* aq. reaction producing GeH(OH)2(SiH3) + SiH4 from H2O + GeH(OH)(SiH3)2, 1 M in pure H2O, no dissociation, no explicit solvent waters: DLPNO-CCSD(T)/CBS//B3LYP-D4 plus ωB97M-V/SMD solvation (remark: checked against only a few measurements) Gibbs energy of reaction at 25 °C -26.7 kJ/mol
* aq. reaction producing SiF(GeH3)3 + GeH4 from HF + Si(GeH3)4, 1 M in pure H2O, no dissociation, no explicit solvent waters: ωB97M-V/C-PCM//B3LYP-D4 (remark: checked against only a few measurements) Gibbs energy of reaction at 25 °C -71.3 kJ/mol
* reaction H2O2 + Al(OH)2(OAlF2(H2O))(H2O) → AlF2(OOH)(H2O) + Al(OH)3(H2O) in water, 1 M in pure H2O, no dissociation, no explicit solvent waters: LC-ωPBE-D3(BJ)/SMD//B3LYP-D4 (remark: checked against only a few measurements) Gibbs energy of reaction at 25 °C 60.5 kJ/mol
* the aqueous reaction H2O2 + Ge(SiH3)4 → H2O + Ge(SiH3)3(OSiH3), undissociated molecules at 1 mol/L in pure water, no explicit solvent: DLPNO-CCSD(T)/CBS//B3LYP-D4 plus ωB97M-V/SMD solvation (remark: checked against only a few measurements) Gibbs energy of reaction at 25 °C -404.0 kJ/mol
* aq. reaction producing HBr + Si(NH2)(SiH3)3 from NH3 + SiBr(SiH3)3, 1 M in pure H2O, no dissociation, no explicit solvent waters: DLPNO-CCSD(T)/CBS//B3LYP-D4 plus ωB97M-V/SMD solvation (remark: checked against only a few measurements) Gibbs energy of reaction at 25 °C 63.9 kJ/mol
* aqueous reaction H3PO4 + Zr(OH)3(OSi(OH)3) → Si(OH)3(OP(O)(OH)2) + Zr(OH)4, 1 M in pure H2O, no dissociation, no explicit solvent waters: ωB97M-V/C-PCM//B3LYP-D4 (remark: checked against only a few measurements) Gibbs energy of reaction at 25 °C 18.0 kJ/mol
* aq. reaction producing SiH3(NH2) + SiF(OH)(OSiH3)2 from HF + Si(OH)(OSiH3)2(NHSiH3), 1 M in pure H2O, no dissociation, no explicit solvent waters: DLPNO-CCSD(T)/CBS//B3LYP-D4 plus ωB97M-V/SMD solvation (remark: checked against only a few measurements; the continuum hydrates HF too weakly) Gibbs energy of reaction at 25 °C -67.8 kJ/mol
* the aqueous reaction H3PO4 + V(O)(OH)2(OV(O)(OH)2) → V(O)(OH)2(OP(O)(OH)2) + V(O)(OH)3, undissociated molecules at 1 mol/L in pure water, no explicit solvent: ωB97M-V/SMD//B3LYP-D4 (remark: checked against only a few measurements) Gibbs energy of reaction at 25 °C 4.7 kJ/mol, electronic energy of reaction 3.7 kJ/mol